Computed values

compound & case & theory & result \\
\hline
MoCl$_4$ + H$_2$S → MoH(SH)Cl$_4$ (gas phase, oxidative addition) & - & ωB97X-D3(BJ) & Hirshfeld partial charge on the Mo atom of the first reactant 0.61 e; bond distance d(S–H) (reactant 2, reacting bond) 1.34 Å; Mayer bond order (MBO) of the reactive S–H bond in the second reactant 0.99; q(S) (Hirshfeld, second reactant) -0.13 e \\
gas-phase addition MoO$_2$(acac)2 + N$_2$H$_4$ → MoO(NH$_2$NH)(acac)2(OH) & acac: acetylacetonate & ωB97X-D3(BJ) & Hirshfeld partial charge on the Mo atom of the first reactant 0.93 e; bond distance d(H–N) (reactant 2, reacting bond) 1.02 Å; Mayer bond order (MBO) of the reactive H–N bond in the second reactant 0.99 \\